Simulation summary

parallel bilayer of Sb2Te3 in AbCaB BcAbC stacking, stacking listed bottom to top, anions in uppercase | r²SCAN+rVV10 (remark: not checked against measurements) | energy relative to AbCaB CaBcA stacking 134.83 meV per unit cell | interlayer gap Δz between the interfacial atomic planes 3.963 Å
parallel bilayer of Bi2Te3 in AbCaB AbCaB stacking, stacking listed bottom to top, anions in uppercase | rev-vdW-DF2 (remark: not checked against measurements; sensitive to the choice of valence shells) | energy relative to AbCaB CaBcA stacking 50.17 meV per unit cell | interlayer gap Δz between the interfacial atomic planes 3.075 Å